Simulation summary

## bare W(110) versus amorphous SiO2 with 4.1 OH per nm², initial uptake of tetrakis(ethylmethylamido)hafnium after the inhibitor aniline (100 Pa; a layer with a one-molecule gap in each cell wherever it stays), precursor at 10 Pa
transition-state theory on optB88-vdW//r²SCAN+rVV10 (no better than guessing on published processes) results
remark: r2SCAN+rVV10 missed its lab check on sticking probabilities; first steps on ideal surfaces, not a film's selectivity; one patch of a glass that a learned potential made; the slab has a lower form; this approach missed its lab check on selectivity; uptake on SiO2 may be too high; uptake on W(110) may be too high
decadic logarithm of the uptake rate ratio r(W(110))/r(SiO2) at 150 °C: 0.0
decadic logarithm of the uptake rate ratio r(W(110))/r(SiO2) at 250 °C: 0.0
decadic logarithm of the uptake rate ratio r(W(110))/r(SiO2) at 350 °C: -0.3